{"compound": "W2Ru5Cu", "space_group": "Amm2", "method": "r²SCAN", "volume [Å³ per atom]": 13.8}
{"compound": "L12 PtNi3", "space_group": "Pm-3m", "system": "Rh substituting for Ni, 1 in 24", "method": "PBEsol", "substitution energy [eV]": 0.24}
{"compound": "Ce2Ni2Al3Si5", "space_group": "Cm", "method": "r²SCAN", "energy of mixing from CeNiAl4 and CeNiSi4 in the Cmcm structure [meV/atom]": -28.07}
{"compound": "CaBe2Ge2-type CeNi2As2", "method": "r²SCAN", "density of states within about 0.2 eV of the Fermi level [states/eV per atom]": 1.186}